Calculated properties

| formula | case | functional | remark | result |
|---|---|---|---|---|
| adsorbate-free Ir(111) | O atom (in OS; bonded to S, and to Ir of the surface) of reacted SOCl2 (split into OS (on Ir) and 2 × Cl (on Ir)), coverage 0.98 per nm² | r2SCAN+rVV10 | other products may be lower | d_O-S 1.59 Å; adsorbate–surface O–Ir bond length 2.08 Å; vertical offset Δz from the highest non-H atom of the pre-adsorption surface 2.1 Å |
| adsorbate-free Cu(111) | O atom (bonded to S, and to 2 Cu of the surface) of intact adsorbed SO2, coverage 1.14 per nm² | r2SCAN+rVV10 | - | d_O-S 1.57 Å; minimum O–Cu bond distance to the substrate 2.04 Å; distance from O to the farthest surface Cu atom bonded to it 2.33 Å; vertical offset Δz from the highest non-H atom of the pre-adsorption surface 1.8 Å |
| pristine NiSi(010) in the Pnma setting with b as the smallest lattice parameter | O atom (in OS; bonded to S, and to Si of the surface) of reacted SOCl2 (split into OS (on Ni and Si) and 2 × Cl (on Si)), coverage 0.89 per nm² | r2SCAN+rVV10 | the thin slab distorts; the surface is metastable, as it has a lower form; other products may be lower | d_O-S 1.68 Å; adsorbate–surface O–Si bond length 1.69 Å; vertical offset Δz from the highest non-H atom of the pre-adsorption surface 1.5 Å |
| amorphous HfO2 with 6.7 OH per nm² | O atom (in CH3O3S; bonded to S, and to Hf of the surface; one of 2 alike) of reacted MeSO3H (split into CH3O3S (on Hf) and H (on O)), coverage 0.84 per nm² | r2SCAN+rVV10 | one small patch, and a learned potential made the glass; other products may be lower | d_O-S 1.48 Å; adsorbate–surface O–Hf bond length 2.54 Å; vertical offset Δz from the highest non-H atom of the pre-adsorption surface -1.9 Å |
| adsorbate-free Rh(111) | O atom (in OS; bonded to S) of reacted SOCl2 (split into OS (on Rh) and 2 × Cl (on Rh)), coverage 1.01 per nm² | r2SCAN+rVV10 | other products may be lower | d_O-S 1.46 Å; vertical offset Δz from the highest non-H atom of the pre-adsorption surface 3.0 Å |
| TiN(111), with a full layer of O in the places of the next N, and H on one O in three | O atom (in CH3O3S, which has no bond to the surface; bonded to S; accepting an H bond from O; one of 3 alike) of reacted MeSO3H (split into CH3O3S (with no bond to the surface) and H (on O)), coverage 1.08 per nm² | r2SCAN+rVV10 | an idealized termination; other products may be lower | d_O-S 1.46 Å; H···A contact length of the accepted hydrogen bond (D = O) 1.76 Å; vertical offset Δz from the highest non-H atom of the pre-adsorption surface 2.4 Å |
| amorphous Al2O3 with 7.2 OH per nm² | O atom (in CH3O3S; bonded to S; accepting an H bond from O; one of 2 alike) of reacted MeSO3H (split into CH3O3S (on Al) and H (on O)), coverage 0.90 per nm² | r2SCAN+rVV10 | one small patch, and a learned potential made the glass; the surface is metastable, as it has a lower form; other products may be lower | d_O-S 1.45 Å; H···A contact length of the accepted hydrogen bond (D = O) 1.78 Å; vertical offset Δz from the highest non-H atom of the pre-adsorption surface 0.5 Å |
| pristine RuAl(110) | O atom (bonded to S, and to Ru of the surface) of intact adsorbed SOCl2, coverage 1.00 per nm² | r2SCAN+rVV10 | partly dissociated, with a bond stretched by over 18%; at best metastable, as a reacted form is lower | d_O-S 1.54 Å; adsorbate–surface O–Ru bond length 2.09 Å; vertical offset Δz from the highest non-H atom of the pre-adsorption surface 2.1 Å |
| Mo(110)-(2×1) with 0.5 ML of O in threefold hollow sites | O atom (in CH3O3S; bonded to S, and to Mo of the surface) of reacted MeSO3H (split into CH3O3S (on Mo) and H (on O)), coverage 0.89 per nm² | r2SCAN+rVV10 | other products may be lower | d_O-S 1.49 Å; adsorbate–surface O–Mo bond length 2.31 Å; vertical offset Δz from the highest non-H atom of the pre-adsorption surface 1.0 Å |